Calculated properties

Calculations on an O atom (bonded to 3 In and 1 Ga at 1.83 to 2.48 Å) in reduced-density amorphous InGaZnO₄ (ρ = 5.53 g cm⁻³) (quenched, defect-free, sample ID 8) with LAK on r2SCAN geometries (remark: such values missed their lab check; a learned potential made the glass) yield a ¹⁷O C_Q of -2.53 MHz. Calculations on an O atom (bonded to 2 Ga; to 3 Ga without the defect; 3.54 Å from the defect) at interstitial H (charge +1; as a hydroxyl; nearest metals Ga at 2.3 Å, Ga at 2.4 Å, Ga at 2.5 Å, In at 3.1 Å and In at 3.2 Å) in amorphous In-Ga oxide (In:Ga = 1:5) with LAK on r2SCAN geometries (remark: such values missed their lab check; a learned potential made the glass) yield a ¹⁷O C_Q of -4.78 MHz. Calculations on an O atom (bonded to 1 In and 2 Ga; 2.79 Å from the defect) at an O vacancy holding one H (charge +1; as H on metal; the missing O was bonded to 3 In and 1 Ga; nearest metals In at 1.9 Å, In at 2.5 Å, In at 2.6 Å, Ga at 2.7 Å and Zn at 3.0 Å) in amorphous oxide with a metal composition of In:Ga:Zn = 1:2:1 with LAK on r2SCAN geometries (remark: such values missed their lab check; a learned potential made the glass; includes a lasting rearrangement of the glass) yield a ¹⁷O C_Q of 5.31 MHz. Calculations on an O atom (neighbours Ga at 1.81 Å (which has 4 O), Ga at 1.82 Å (4 O); 3.42 Å from the defect) at an O vacancy holding one H (charge -1; as H on metal; the missing O was bonded to 1 In, 1 Ga and 1 Zn; nearest metals Zn at 1.5 Å, Ga at 1.6 Å, In at 2.4 Å, Ga at 3.1 Å and Zn at 3.3 Å) in amorphous oxide with a metal composition of In:Ga:Zn = 1:3:2 with HSE06 on r2SCAN geometries (remark: such values missed their lab check; a learned potential made the glass; the structure isn't a minimum in HSE06; metals trap two of the electrons, and in HSE06 such forms are almost never as stable as charge +1) yield a ¹⁷O C_Q of 5.02 MHz and an EFG asymmetry parameter η of 0.82. Calculations on an O atom (bonded to 4 In; 2.96 Å from the defect) at interstitial H (charge -1; as H on metal; nearest metals In at 1.7 Å, In at 2.0 Å, In at 3.0 Å, In at 3.1 Å and In at 3.1 Å) in amorphous-phase In₂O₃ with LAK on r2SCAN geometries (remark: such values missed their lab check; a learned potential made the glass; usually not the lowest form at this charge; includes a lasting rearrangement of the glass) yield a ¹⁷O C_Q of -2.04 MHz. With r2SCAN with semicore states, we obtain for an O atom (bonded to 4 In at 2.14 to 2.60 Å) in amorphous InZnO_x (In/Zn = 1/1) (quenched, defect-free, sample ID 1) (remark: such values missed their lab check; a learned potential made the glass) a ¹⁷O C_Q of -2.57 MHz. Calculations on an O atom (bonded to 3 In at 2.12 to 2.15 Å) in amorphous oxide with a metal composition of In:Ga:Zn = 10:1:1 (quenched, defect-free, sample ID 4) with DFT (r2SCAN) (remark: such values missed their lab check; a learned potential made the glass) yield a ¹⁷O C_Q of 5.20 MHz and an EFG asymmetry parameter η of 0.01. Calculations on an O atom (bonded to 4 Zn at 1.91 to 2.13 Å) in amorphous InZnO_x (In/Zn = 1/2) (quenched, defect-free, sample ID 2) with r2SCAN with semicore states (remark: such values missed their lab check; a learned potential made the glass) yield a ¹⁷O C_Q of 3.24 MHz. With LAK on r2SCAN geometries, we obtain for an O atom (bonded to 1 In and 2 Ga; 3.17 Å from the defect) at an O vacancy holding two H (charge +2; as one H on metal and a hydroxyl; the missing O was bonded to 1 In and 2 Ga; nearest metals Ga at 1.8 Å, In at 2.1 Å, Ga at 2.2 Å, In at 3.3 Å and Ga at 3.6 Å) in amorphous InGaO_x (In/Ga = 1/2) (remark: such values missed their lab check; a learned potential made the glass; the structure isn't a minimum in HSE06) a ¹⁷O C_Q of -5.21 MHz. With r2SCAN with semicore states, we obtain for an O atom (bonded to 1 In, 2 Ga and 1 Zn at 1.89 to 2.45 Å) in amorphous oxide with a metal composition of In:Ga:Zn = 2:2:1 (quenched, defect-free, sample ID 4) (remark: such values missed their lab check; a learned potential made the glass) a ¹⁷O C_Q of 3.67 MHz. Calculations on an O atom (neighbours Zn at 1.91 Å (which has 3 O), Zn at 1.94 Å (3 O), Zn at 1.95 Å (5 O), Zn at 1.95 Å (4 O); 2.49 Å from the defect) at an O vacancy holding one H (charge -1; as H on metal; the missing O was bonded to 4 Zn; nearest metals Zn at 1.4 Å, Zn at 1.6 Å, Zn at 1.8 Å, Zn at 2.2 Å and Zn at 3.6 Å) in amorphous Ga-Zn oxide (Ga:Zn = 1:5) with HSE06 on r2SCAN geometries (remark: such values missed their lab check; a learned potential made the glass; metals trap two of the electrons, and in HSE06 such forms are almost never as stable as charge +1; the sign means little, as η is near 1) yield a ¹⁷O C_Q of -1.09 MHz and an EFG asymmetry parameter η of 0.60. With DFT (r2SCAN), we obtain for an O atom (bonded to 1 In and 3 Zn at 1.92 to 2.25 Å) (the lower in coupling of 2 such) in amorphous InZnO_x (In/Zn = 1/5) (quenched, defect-free, sample ID 1) (remark: such values missed their lab check; a learned potential made the glass) a ¹⁷O C_Q of -2.63 MHz and an EFG asymmetry parameter η of 0.88. With HSE06 on r2SCAN geometries, we obtain for an O atom (bonded to 2 In and 2 Zn; 3.50 Å from the defect) at an O vacancy (charge 0; the missing O was bonded to 2 In, 1 Ga and 1 Zn; nearest metals Ga at 1.7 Å, Zn at 1.7 Å, In at 2.5 Å, In at 3.0 Å and Ga at 3.5 Å) in amorphous oxide with a metal composition of In:Ga:Zn = 5:1:3 (remark: such values missed their lab check; a learned potential made the glass) a ¹⁷O C_Q of -0.96 MHz. With HSE06 on r2SCAN geometries, we obtain for an O atom (bonded to 2 In and 1 Ga; 2.85 Å from the defect) at an O vacancy (charge +2; the missing O was bonded to 2 In and 1 Ga; nearest metals In at 2.2 Å, In at 2.4 Å, Ga at 2.8 Å, Ga at 3.1 Å and Ga at 3.4 Å) in amorphous In-Ga oxide (In:Ga = 1:1) (remark: such values missed their lab check; a learned potential made the glass; includes a lasting rearrangement of the glass) a ¹⁷O C_Q of 4.26 MHz. Calculations on an O atom (bonded to 3 Ga; 3.12 Å from the defect) at an O vacancy (charge +2; the missing O was bonded to 3 Ga; nearest metals Ga at 2.1 Å, Ga at 2.4 Å, Ga at 3.0 Å, Ga at 3.2 Å and Ga at 3.5 Å) in amorphous Ga2O3 with HSE06 on r2SCAN geometries (remark: such values missed their lab check; a learned potential made the glass; the structure isn't a minimum in HSE06; includes a lasting rearrangement of the glass) yield a ¹⁷O C_Q of 5.03 MHz. With HSE06 on r2SCAN geometries, we obtain for an O atom (bonded to 2 In and 2 Zn; 3.90 Å from the defect) at an O vacancy (charge 0; the missing O was bonded to 2 In and 1 Zn; nearest metals In at 2.0 Å, Zn at 2.1 Å, In at 2.6 Å, In at 2.7 Å and Ga at 3.4 Å) in amorphous oxide with a metal composition of In:Ga:Zn = 3:1:1 (remark: such values missed their lab check; a learned potential made the glass; it may ionize in a larger cell) a ¹⁷O C_Q of -3.28 MHz. Calculations on an O atom (bonded to 1 In, 1 Ga and 2 Zn at 1.85 to 2.27 Å) in amorphous In-Ga-Zn oxide (In:Ga:Zn = 1:1:2) (defect-free, quenched sample 2) with DFT (r2SCAN) (remark: such values missed their lab check; a learned potential made the glass) yield a ¹⁷O C_Q of 3.07 MHz and an EFG asymmetry parameter η of 0.65. With LAK on r2SCAN geometries, we obtain for an O atom (bonded to 4 In at 2.08 to 2.29 Å) in amorphous InGaO_x (In/Ga = 3/1) (quenched, defect-free, sample ID 1) (remark: such values missed their lab check; a learned potential made the glass) a ¹⁷O C_Q of 2.08 MHz. Calculations on an O atom (bonded to 4 Zn; 3.60 Å from the defect) at interstitial H (charge -1; as a hydroxyl; nearest metals Zn at 2.3 Å, Zn at 2.3 Å, Zn at 2.5 Å, In at 2.6 Å and Ga at 2.7 Å) in amorphous oxide with a metal composition of In:Ga:Zn = 5:1:6 with LAK on r2SCAN geometries (remark: such values missed their lab check; a learned potential made the glass; it may ionize in a larger cell; metals trap two of the electrons, and in HSE06 such forms are almost never as stable as charge +1; includes a lasting rearrangement of the glass) yield a ¹⁷O C_Q of 1.82 MHz. With DFT (r2SCAN), we obtain for an O atom (bonded to 2 In and 2 Zn; to 1 In and 3 Zn without the defect; 2.97 Å from the defect) at an O vacancy holding one H (charge -1; as H on metal; the missing O was bonded to 1 In and 2 Zn; nearest metals Zn at 1.9 Å, Zn at 2.2 Å, In at 2.4 Å, In at 2.8 Å and Zn at 3.1 Å) in amorphous In-Ga-Zn oxide (In:Ga:Zn = 2:1:3) (remark: such values missed their lab check; a learned potential made the glass; it may ionize in a larger cell; metals trap two of the electrons, and in HSE06 such forms are almost never as stable as charge +1; the sign means little, as η is near 1) a ¹⁷O C_Q of -1.73 MHz and an EFG asymmetry parameter η of 0.95. With LAK on r2SCAN geometries, we obtain for an O atom (bonded to 3 Ga and 1 Zn; to 2 Ga and 1 Zn without the defect; 3.00 Å from the defect) at interstitial H (charge -1; as H on metal; nearest metals Zn at 1.6 Å, Ga at 2.4 Å, Zn at 2.8 Å, Zn at 2.9 Å and Zn at 3.0 Å) in amorphous oxide with a metal composition of In:Ga:Zn = 1:3:6 (remark: such values missed their lab check; a learned potential made the glass; usually not the lowest form at this charge) a ¹⁷O C_Q of -2.77 MHz. Calculations on an O atom (bonded to 2 Ga and 1 Zn at 1.84 to 2.03 Å) in amorphous oxide with a metal composition of In:Ga:Zn = 4:2:3 (quenched, defect-free, sample ID 5) with LAK on r2SCAN geometries (remark: such values missed their lab check; a learned potential made the glass) yield a ¹⁷O C_Q of 3.23 MHz. With HSE06 on r2SCAN geometries, we obtain for an O atom (bonded to 4 In; 3.03 Å from the defect) at an O vacancy holding one H (charge +1; as H on metal; the missing O was bonded to 2 In and 1 Ga; nearest metals Ga at 1.9 Å, In at 2.0 Å, In at 2.1 Å, Ga at 3.4 Å and In at 3.6 Å) in amorphous InGaO_x (In/Ga = 2/1) (remark: such values missed their lab check; a learned potential made the glass) a ¹⁷O C_Q of 2.48 MHz.